First-principles data

We ran r2SCAN on a (0001) slab of Al<sub>3</sub>Hf<sub>5</sub>N (P6<sub>3</sub>/mcm, No. 193) (terminated by a half layer of Hf<sub>2</sub>N over Hf<sub>3</sub>Al<sub>3</sub>) and found that its mean in-plane tensile surface stress is 0.8 N/m.